Computed values

- calcium rhodium boride CaRh₄B₄ (space group P4₂/n, no. 86): r²SCAN ε″ (interband, 0.5 eV) 15, ε″ (interband, 0.75 eV) 12, ε″ (interband, 1 eV) 21, ε″ (interband, 1.25 eV) 21, ε″ (interband, 1.5 eV) 20, ε″ (interband, 2 eV) 20
- AgZn5Ga2 (space group I4/mmm): r²SCAN real relative permittivity (n² − k²) at 633 nm -37, imaginary part of the relative permittivity at 633 nm 21
- ytterbium plutonium oxide YbPuO₄ (space group R3̄m, no. 166): r²SCAN magnitude of the Yb spin magnetic moment with spin-orbit coupling 0.84 Bohr magnetons, magnitude of the Pu spin magnetic moment with spin-orbit coupling 2.70 Bohr magnetons, total spin magnetic moment with spin-orbit coupling 1.98 μB per formula unit
- Pt-Zn-Sn compound Pt₁₅ZnSn₄ (space group P4/mmm, no. 123): r²SCAN Fermi-level density of states 0.43 per eV per atom
- ordered Mg₀.₅Zn₀.₅ (space group Pm3̄m, no. 221): r²SCAN ε″ (interband, 0.5 eV) 30, ε″ (interband, 0.75 eV) 71, ε″ (interband, 1 eV) 103, ε″ (interband, 1.25 eV) 32, ε″ (interband, 1.5 eV) 15, ε″ (interband, 2 eV) 5.8
- Sc-Hf-Zr-In compound ScHfZrIn (space group P4/nmm, no. 129): r²SCAN magnetic moment 0.00 μ_B/atom
- titanium tantalum sulfide Ti₂TaS₆ (space group P3̄1m, no. 162): r²SCAN+rVV10 reflectance trough wavelength 400 nm, dip reflectivity R_dip 21 %
- Ba-Pd-Ga compound Ba₃Pd₄Ga₄ (space group I4̄3m, no. 217): r²SCAN volume per atom 23.6 Å^3/atom